formula	theory	remark	result
isolated Co atom on Cu(111) precovered with 1/4 monolayer of Cl	RPBE	not checked against measurements; the added element's arrangement is assumed	lowest hopping diffusion barrier 0.217 eV
a single Au adatom on monolayer WS2	r2SCAN+rVV10	this method missed its lab check on barriers	lowest hopping diffusion barrier 0.102 eV
single Cu adatom on Ge(100)-(2×1):H (1 H per Ge dimer atom)	HSE06//r2SCAN+rVV10	the same calculation in r2SCAN+rVV10 missed its lab check on barriers; the adatom is metastable, as it's lower once it enters or rearranges the surface; it may sink or react before it hops; the program warned about an electronic state	lowest hopping diffusion barrier 0.729 eV; adatom migration barrier for hopping in the second most favorable direction 0.729 eV
a single In adatom on Re(0001)	PBEsol	the same calculation in r2SCAN+rVV10 missed its lab check on barriers	lowest hopping diffusion barrier 0.098 eV